Calculated properties

* intermetallic Zr6PdBi2 [#157], tin incorporated on the bismuth sublattice, site fraction 1/6: DFT-r2SCAN lattice parameter along the a axis 7.956 angstrom, c 3.716 angstrom, mean distance between the dopant and its 9 nearest neighbours 3.027 angstrom, volume change per atom -0.476 %
* VP2O7 [#1], sulfur incorporated on the oxygen sublattice (site 2 of 4), site fraction 1/28: DFT-HSE06 lattice parameter along the a axis 4.378 angstrom, unit-cell parameter b 15.90 angstrom, c 8.075 angstrom, d_avg (doped site to nearest atom) 1.940 angstrom, volume change per atom 2.400 %
* Ca5Li [P-1]: DFT-r2SCAN lattice parameter along the a axis 4.063 angstrom, unit-cell parameter b 7.000 angstrom, c 9.366 angstrom, volumetric mass density 1.441 g/cm³, mean distance to the closest neighbouring atom 3.525 angstrom, mean interatomic distance between lithium and its 8 nearest neighbouring atoms 3.498 angstrom
* MgCd2Zn3S6 [P3m1]: DFT-r2SCAN lattice parameter along the a axis 3.944 angstrom, c 19.53 angstrom
* FeCo3Ni3 [P63/m]: DFT-r2SCAN lattice parameter along the a axis 6.562 angstrom, c 4.026 angstrom, volumetric mass density 9.043 g/cm³, mean distance to the closest neighbouring atom 2.453 angstrom, shortest interatomic distance 2.436 angstrom
* rubidium scandium sulfide (RbScS2), thin film exposing the (11-20) face, film thickness ~10 Å: DFT-PBEsol lattice parameter along the a axis 6.590 angstrom, unit-cell parameter b 7.800 angstrom, mean distance to the closest neighbouring atom 2.680 angstrom, separation of the outermost nuclei along the surface normal 8.628 angstrom
* LiFe3C [Pm-3m]: DFT-PBEsol lattice parameter along the a axis 3.733 angstrom, volumetric mass density 5.951 g/cm³, mean distance to the closest neighbouring atom 2.021 angstrom, mean interatomic distance between lithium and its 12 nearest neighbouring atoms 2.640 angstrom
* In2AlNP2 [P1]: DFT-r2SCAN lattice parameter along the a axis 3.850 angstrom, unit-cell parameter b 6.723 angstrom, c 10.16 angstrom